Calculated properties

La4PtNiPd2 (Pmm2) by r2SCAN meta-GGA -> volume 25 Å³/atom